Computed values

formula & space group & case & theory & calculated VBM–CBM gap [eV] \\
\hline
PbH$_4$ & C2/c & under 1 GPa pressure & GW (G0W0 from r2SCAN) & 6.3 \\
Na$_2$TeF$_6$ & P$\bar{3}$1m & ordered P$\bar{3}$1m structure with 67% unlike-atom pairs & DFT-HSE06 & 5.4 \\
C$_3$Si & Pmma & - & r2SCANh & 1.3 \\
BaVCoP$_2$ & I$\bar{4}$m2 & - & DFT-PBEsol & 0.0 \\